Compound & Symmetry & Functional & Median ħω of optical transitions [eV] \\
\hline
KNaCdPbS4 & #5 & TPSSh & 6.024 \\
Cs2LiAgBr2Cl2 & #25 & M11 & 15.92 \\
Sr4SnO6 & #167 & r2SCAN & 9.229 \\
NaLi2BiO4 & #69 & DD-r2SCANH & 7.969 \\